Simulation summary

With HSE06@PBE, we obtain for InGaPAs(010) surface (#8) (film thickness 4.1 Å) an electron affinity (EA) of 3.4 eV.